{"formula": "AlN", "case": "W_Al, charge -1, spin 2, about Cs symmetry, nucleus: Al with 4 N at 1.83 to 1.90 Å, 3.32 Å from the atom with the most spin, mean of 2 alike", "xc": "PBEsol on HSE06 geometries", "remark": "sensitive to the k-mesh", "quadrupole coupling constant C_Q(²⁷Al) [MHz]": -3.40, "Voronoi spin population of the atom [electrons]": 0.028}